When the band of the antisymmetric C-H stretch of CH3 bonded to N (the 2nd highest in wavenumber of 3 such; 7 modes per cell) at the reacting site after the step Ta(NMe2)5 → Ta(NMe2)4* + NMe2* on bare (0001)-oriented Ru (simulation cell of 1.0 nm²) is calculated with r²SCAN+rVV10 (remark: the product may have lower forms), the average length of the stretching bonds is 1.099 Å and the longitudinal interatomic force constant (Cartesian IFC) of the bond is 27.4 eV/Å².
When P on Si's site near the interface of Si4O5N2 on Si(001) (1.0 Å into the Si from interface 1) is calculated with HISS (remark: one site in one model; a metastable level in HSE06; the same calculation in HSE06 missed its lab check), the (0/-1) charge transition level above the Si VBM is 1.40 eV.
We ran r2SCAN on the complex formed by Y incorporated on the Al sublattice and an O interstitial in alpha-Al2O3 (charge 0, atom: Y with 7 O at 2.08 to 2.36 Å, part of the defect) and found that its ground-state Bader charge of Y is 2.18 e.
We ran rev-vdW-DF2 on NH2/η2-CuAl(001) (Al/Cu-terminated, b < c < a setting) (A = 1.23 nm²) (remark: not checked against measurements; at best metastable in rev-vdW-DF2; may be far too high, as forms that rebuild the surface were set aside) and found that its mean formation energy per adsorbate at 12.2 per nm², against NH3(g) and H2(g) is -0.46 eV.